First-principles data

With r2SCAN meta-GGA, we obtain for tetragonal Ni2AuCu (P4mm) a density of states N(E) averaged over approximately E_F ± 0.4 eV of 0.783 states/eV per atom, a spin polarization around the Fermi energy of -60.03 % and a largest single-site spin moment (m_max) of 0.732 μB.
Calculations on hexagonal BaPd6Sb4 (P-6m2) with r2SCAN meta-GGA yield a density of states N(E) averaged over approximately E_F ± 0.4 eV of 0.464 states/eV per atom.
With HSEsol, we obtain for orthorhombic TiNbCo2Cu (Pmc21) a density of states N(E) averaged over approximately E_F ± 0.4 eV of 0.492 states/eV per atom.
With r2SCAN meta-GGA, we obtain for Pd7AlGe2 (I4/mmm) a density of states N(E) averaged over approximately E_F ± 0.4 eV of 0.290 states/eV per atom.